PBEsol run on PtPdGe₂ (platinum palladium germanide) [Pmc2₁], (010)-oriented surface, 18.4 Å film finished: mean density of states in a window of roughly ±0.2 eV centred on EF = 0.442 states/eV per atom
r2SCAN run on intermetallic TiTaAl₄ (010) surface [Amm2], 7.7 Å film finished: mean density of states in a window of roughly ±0.2 eV centred on EF = 0.440 states/eV per atom
r2SCAN+D3(BJ) run on CdI2-type TiTe₂, two-dimensional crystal, 1 layer finished: mean density of states in a window of roughly ±0.2 eV centred on EF = 0.414 states/eV per atom
PW91 run on PdSi (palladium silicide) [P4/nmm], (001)-oriented surface, 15.1 Å film (remark: doubtful) finished: mean density of states in a window of roughly ±0.2 eV centred on EF = 0.220 states/eV per atom